Computed values

At the GGA-PBEsol level, a S atom occupying a N lattice site (S_N) (next to 2 Hf, 1 Ti and 3 Zr) in HfZr₂TiN₄ [P2/m, #10] (S doping level: 12.5%) shows a near-Fermi-level density of states (DOS, window half-width ≈ 0.4 eV) of 0.338 states/eV per atom.
At the GGA-PBE level, 1T-PtSe2 [P-3m1] (under -2% of biaxial strain in the (0001) plane) shows a near-Fermi-level density of states (DOS, window half-width ≈ 0.4 eV) of 0.247 states/eV per atom.
At the GGA-PBE level, TiVMnCo [P4mm] shows a near-Fermi-level density of states (DOS, window half-width ≈ 0.4 eV) of 0.796 states/eV per atom, a spin polarization ratio near the Fermi energy of 30.62 % and a highest spin moment of any atom of 0.772 μ_B.
According to vdW-DF-cx, neutral interstitial H (Hᵢ) in copper (Cu) (27 atoms/cell) has a near-Fermi-level density of states (DOS, window half-width ≈ 0.4 eV) of 0.273 states/eV per atom.